## 4H-SiC (#186), Si-site In, 4H polytype, charge 0, spin 1/2, on the hexagonal site of Si, about C1 symmetry
r2SCAN on HSE06 geometries results
net spin on all the C atoms: 0.93 electrons
net spin on all the In atoms: 0.04 electrons
net spin on all the Si atoms: 0.03 electrons